CuAgAl (Pmmm) by DFT (PBE) -> average DOS within approximately ±0.2 eV of the Fermi level 0.351 states/eV per atom, average Fermi velocity 9.135 10⁵ m/s
rutile-type VF$_2$ by HSE03 -> calculated energy band gap 2.75 eV
Sn2Si3C5 (Cm), +1.2% uniaxial strain along [010] by DFT (PBE) -> lattice parameter a 10.88 Å, unit-cell parameter b 3.324 Å, lattice parameter c 8.087 Å, density 4.981 g/cm³, average distance from each atom to its closest neighbor 1.955 Å, shortest C–X distance (X in the first shell) 1.875 Å
fcc Pt by DFT (PBEsol) -> average DOS within approximately ±0.2 eV of the Fermi level 1.786 states/eV per atom, average Fermi velocity 4.309 10⁵ m/s, polycrystalline shear modulus in the Voigt-Reuss-Hill approximation 68.42 GPa, Hill Young's modulus E$_H$ 190.3 GPa, stiffness matrix element C11 361.6 GPa, stiffness matrix element C12 255.4 GPa [measured: shear modulus = 61.2 GPa (fcc), Young's modulus = 171 GPa (fcc, 293 K, static), C11 = 346.7 GPa (single crystal, 300 K), C12 = 251 GPa (cubic, single crystal, 298 K)]